Simulation summary

formula, space group, functional, remark, ΔE_mix vs. P4/nmm Ta2V and P4/nmm Hf2V [meV/atom]
tetragonal Hf3 Ta1 V2, P4mm, rVV10, doubtful: it includes the strain energy of another functional's geometry, 50.28